DFT results

formula; symmetry; method; ΔHf [eV per atom]
Zr2TaAl; Pmmm; r2SCAN; -0.19